## substitutional Cl at the O site in low-density amorphous InGaZnO4 (ρ = 5.24 g/cm³), at an O site originally bonded to Zn at 1.99 Å, Zn at 2.00 Å, In at 2.05 Å, In at 2.16 Å
DFT-HSE06 results
remark: a learned potential made the glass; not checked against measurements; one site in one model; includes a lasting rearrangement of the glass
reaction energy of filling the O vacancy (negative if favourable) (from ½Cl2, charge 0 when empty and +1 when filled, Fermi level at the conduction band minimum): -1.88 eV
reaction energy of filling the O vacancy (negative if favourable) (from ½Cl2, charge +2 when empty and +1 when filled, Fermi level at the conduction band minimum): -2.34 eV